O-site N near the a-HfO2/a-InGaZn4O7 interface, d = 0.8 Å from interface 2 into a-InGaZn4O7, first shell 1 Hf / 1 In / 2 Zn / TASK (remark: one site in one model; includes a wider rearrangement of the stack; not converged with the cell's size; the same calculation in HSE06 missed its lab check) / defect level (+4/-1) above EV of a-InGaZn4O7: 1.18 eV